[DFT-r2SCAN] Zn₄P₆N₁₂S [I4̄3m], under uniaxial strain of -3% in the [111] direction (remark: doubtful): direction-averaged hole mass mh (harmonic mean) = 1.936 m0
[r²SCAN+D3(BJ)] Se [C2/c]: direction-averaged hole mass mh (harmonic mean) = 1.484 m0; vs lab value: Se (trigonal, P3121): hole mass 1.4 m_e (density-of-states)
[HISS] C₄H₈N₂S₂ [C2/c], pressurized to 2 GPa (remark: doubtful): direction-averaged hole mass mh (harmonic mean) = 3.677 m0
[r²SCAN+rVV10] Pb₃STeSe [C2/m], biaxially strained by +2.4% in the (100) plane (remark: doubtful): direction-averaged hole mass mh (harmonic mean) = 0.145 m0
[DFT-r2SCAN] BaZn₇O₈ [P3m1] (remark: doubtful): direction-averaged hole mass mh (harmonic mean) = 3.949 m0
[DFT-PBEsol] ThRhSb [F-43m]: direction-averaged hole mass mh (harmonic mean) = 0.255 m0, Voigt–Reuss–Hill shear modulus = 47.36 GPa, Young's modulus E in the Hill approximation = 126.2 GPa, C11 = 215.6 GPa, C12 = 79.81 GPa
[DFT-PBEsol] Mg₃CdZn₂S₆ [Cm]: direction-averaged hole mass mh (harmonic mean) = 0.620 m0
[DFT-HSE06] C₁₄H₁₈Br₂At₂N₂ [P1̄] (remark: doubtful): direction-averaged hole mass mh (harmonic mean) = 3.442 m0